Compound	Space group	System	Functional	Remark	295 K ordinary Hall coeff. (low field, − for electrons, + for holes) [×10⁻¹⁰ m³/C]
cubic NbIr3 intermetallic	Pm-3m	r2SCAN structure	r2SCAN + Boltzmann transport with a constant mean free path	this method missed its lab check; the bands' parts of the mean Hall coefficient nearly cancel, so unequal scattering could change even its sign	0.733
cubic YCd3 intermetallic	Fm-3m	r2SCAN structure	PBEsol + Boltzmann transport with a constant relaxation time	the same calculation in r2SCAN missed its lab check on Hall coefficients for a constant mean free path	-4.13